MnNb₂S₄Se₂ (P3m1), FM ordering by r2SCAN+rVV10 → density of states within about 0.4 eV of the Fermi level 0.554 states/eV per atom, spin polarisation near the Fermi level 15.86 %, largest spin moment on one atom 3.386 μB
RaPtCl₆ (R3̄m) by PET-MAD-S 1.6 (machine-learned potential) → lowest optical phonon at the zone centre (negative if imaginary) -29.29 cm⁻¹
MnRe₂O₈ (P3̄m1), biaxial ε_∥ = +1.5%, (0001) plane by rVV10 (remark: not the ground state) → net moment 0.45 μB per atom
SnHg₃Se₂Te₂ (Cmm2) by GGA-PBEsol → energy of formation -0.14 eV per atom
ScMn₂Zn₄ (I4/mmm) by MACE-MPA-0 (machine-learned potential) (remark: not the ground state) → volume 15.1 Å³ per atom
VTiTaSi₃ (Imm2) by rev-vdW-DF2 → energy of formation -0.16 eV per atom
NiPt5Zn4 (P4/mmm) by HSE → net moment 0.17 μB per atom
Sr₂SH₂ (I4/mmm) by SCAN0 → onset of strong absorption (10 per μm) 5.404 eV, reflectance at 589 nm 10.97 %, refractive index at 589 nm 1.991, extinction coefficient at 589 nm 0.000, refractive index at 193 nm 2.773, extinction coefficient at 193 nm 0.694
O (P4₂/mnm) by Hartree-Fock → largest spin moment on one atom 0.908 μB
alpha-Bi₂O₃ (P2₁/c), [100] axis strained uniaxially by +2% by HSE → calculated smallest direct gap 3.558 eV [lab value: unstrained Bi2O3 (β, tetragonal, P-421c): band gap 2.58 eV]
CoAgCu₆ (Pmm2) by r²SCAN → net moment 0.00 μB per atom
Ca2Pd3AgSn4 (P-4m2), on the lattice of Ca2Pd3AgGa4 by optB88-vdW (remark: doubtful: the k-mesh, or the interpolation on it, may be too coarse) → density of states within about 0.2 eV of the Fermi level 0.423 states/eV per atom
Pd2NiIn (P4/mmm) by GGA-PBEsol → lowest optical phonon at the zone centre (negative if imaginary) 120.2 cm⁻¹
RhCo3 (Imm2) by MS-B86bl → net moment 1.49 μB per atom
CSe₂ (Pa3̄), pressurized to 1 GPa by rVV10 → enthalpy relative to the R-3c structure 1.190 meV/atom
C₅H₆N₂O₅ (P1̄), pressurized to 1 GPa by r2SCAN+D3(BJ) → mean electron mass 4.38 electron masses
SrAl₂O₄ (P2₁/m) by SevenNet-l3i5+D3(BJ) (machine-learned potential) → energy of formation -3.09 eV per atom [lab value: SrAl2O4 (P21): formation enthalpy -3.438 eV/atom (298 K)]
ordered SrZr₀.₅Hf₀.₅O₃ (Fm3̄m) by r²SCAN → volume 14.1 Å³ per atom
USn3 (P4/mmm), +3% biaxial strain in the (110) plane by r²SCAN → net moment 0.00 μB per atom
CTe₂ (P4₂/mnm), pressurized to 0.5 GPa by r2SCANh → calculated band gap 1.41 eV
SrTe₃ (P4̄2₁m) by DFT-LDA → calculated band gap 0.55 eV
Cu2InBSe4 (C2) by r²SCAN → onset of strong absorption (10 per μm) 1.936 eV, reflectance at 589 nm 36.37 %, refractive index at 589 nm 3.796, extinction coefficient at 589 nm 0.927, refractive index at 193 nm 2.102, extinction coefficient at 193 nm 1.887
Pt2NiSi3 (R3m) by r²SCAN → lattice constant a 3.778 Å, lattice constant c 22.35 Å, density 9.612 g/cm³, mean distance to the nearest neighbour 2.365 Å, shortest distance from Pt to its first shell of neighbours 2.342 Å, longest distance from Pt to its first shell of neighbours 2.697 Å
Ta₇Ge (Pm3̄), lattice parameters set to V₇Ge values by PET-OMat-S (machine-learned potential) → longitudinal speed of sound in a polycrystal 6.191 km/s, transverse speed of sound in a polycrystal 2.883 km/s, elastic Debye temperature 405.9 K